Simulation summary

PBE predicts that Cu3CSe (Pmmm) has a density of states within about 0.2 eV of the Fermi level of 0.757 states/eV per atom. PBEsol predicts that TaZrN2 (P4/mmm, no. 123) has a density of states within about 0.2 eV of the Fermi level of 0.392 states/eV per atom.